DFT results

We ran DFT (PBEsol) on orthorhombic TaBiV2O10 (Amm2) (remark: without LO-TO splitting) and found that its highest zone-center phonon frequency is 962 cm⁻¹.